Computed values

DFT (r2SCAN) run on rutile VO2 (space group P42/mnm), Se substituting for O, 1 in 16 (remark: doubtful: the cell may not be fully relaxed) finished: a-axis lattice constant = 4.860 Å, unit cell dimension c = 2.863 Å, relative change in mean atomic volume = 13.94 %
DFT (PBEsol) run on tetragonal NiRuGe4 (space group I4/mcm, #140) finished: mean density of states in a window of roughly ±0.4 eV centred on EF = 0.407 states/eV per atom, arithmetic mean of the Voigt and Reuss shear moduli = 58.18 GPa, E_Hill = 154.7 GPa, c11 = 258.8 GPa, c12 = 74.46 GPa, c13 = 103.7 GPa